Calculated properties

V5WMn6 in Cmmm; r2SCAN; m(W): -0.95 Bohr magnetons